First-principles data

monoclinic bismuth antimonate (space group P21/c), -4.5% equibiaxial strain in (001)
functional: PBE+D3(BJ)
electron effective mass m*: 0.43 m₀

monoclinic GeSi2O6 (space group C2)
functional: DFT-r2SCAN
lowest zone-centre optic mode frequency (negative when imaginary): 127.1 cm-1